compound, symmetry, case, functional, remark, maximum zone-center phonon frequency (no LO-TO splitting) [cm-1]
ordered In0.5Ga0.5S0.75Se0.25, No. 160, -1% isotropic strain within the (0001) plane, rVV10, without LO-TO splitting, 307